First-principles data

ZrZn3Al2 (P4/mmm), neutral Zn vacancy
functional: r²SCAN
vacancy-induced change in total magnetic moment: 0.00 μ_B

orthorhombic AgHgRu2O7 (Imma), point defect V_O×
functional: r²SCAN
vacancy-induced change in total magnetic moment: 0.00 μ_B

tetragonal ordered In0.5Ga0.5N (I-42d), point defect V_Ga×
functional: r²SCAN
remark: unsure
vacancy-induced change in total magnetic moment: 0.00 μ_B

Cs2Mo3O10 (C2/c), neutral O vacancy
functional: r²SCAN
vacancy-induced change in total magnetic moment: 0.00 μ_B

Hf2GeN (P63/mmc), neutral N vacancy
functional: r²SCAN
vacancy-induced change in total magnetic moment: 0.00 μ_B

monoclinic LuMgAlSiO6 (Pc), point defect V_Lu×
functional: r²SCAN
vacancy-induced change in total magnetic moment: 3 μ_B

rhombohedral K12Hg2AsTe5 (R-3m), point defect V_Te×
functional: r²SCAN+rVV10
vacancy-induced change in total magnetic moment: 0.61 μ_B

orthorhombic ordered In0.5Al0.5N (Pmc21), point defect V_N×
functional: r²SCAN
vacancy-induced change in total magnetic moment: 0.00 μ_B

tetragonal Ba2HgTe2 (P4/nmm), point defect V_Te×
functional: r²SCAN+rVV10
vacancy-induced change in total magnetic moment: 0.00 μ_B

Sb7O6F3 (R3m), neutral Sb vacancy
functional: r²SCAN+rVV10
vacancy-induced change in total magnetic moment: 1 μ_B

orthorhombic Ca15PoS14 (Immm), point defect V_S×
functional: r²SCAN
vacancy-induced change in total magnetic moment: 0.00 μ_B

trigonal CsBa2BiI2 (P-3m1), point defect V_I×
functional: r²SCAN+rVV10
vacancy-induced change in total magnetic moment: 1 μ_B

orthorhombic KCuTiSe2S (Cmcm), point defect V_Cu×
functional: r²SCAN
vacancy-induced change in total magnetic moment: 0.00 μ_B

rhombohedral SrLaWReN6 (R3), point defect V_N×
functional: r²SCAN
vacancy-induced change in total magnetic moment: 0.00 μ_B

rhombohedral BiAlO3 (R3c), point defect V_O×
functional: r²SCAN
vacancy-induced change in total magnetic moment: 0.00 μ_B

orthorhombic Sc2InO (Cmcm), point defect V_In×
functional: r²SCAN
vacancy-induced change in total magnetic moment: 0.00 μ_B